orthorhombic B3CV3 in Cmcm, no. 63, (001) surface, 7.4 Å thick film; HSEsol (remark: doubtful: it includes the strain energy of another functional's geometry); surface energy 3.94 J/m2
tetragonal AlCa6Zn in I4/mmm, no. 139, (100) surface, 13.2 Å thick film; r2SCAN (remark: doubtful); density of states within about 0.2 eV of the Fermi level 0.890 states/eV per atom